Calculated properties

Q: What does r²SCAN+rVV10 give for GdPdSi3 (space group I4mm)?
A: The energy of formation is -0.64 eV/atom.

Task: estimate the hybrid DFT (HSE06) result for Sm2Pt2O7 (space group Fd-3m) (remark: 4f levels left out).
Answer: calculated least direct gap 3.31 eV

Q: What does hybrid DFT (HSE06) give for AgBe2GaS4 (space group I-42m)?
A: The calculated band gap is 3.52 eV.

Q: What does DFT (r2SCAN) give for beta′-AgZn?
A: The net moment is 0.00 μB/atom.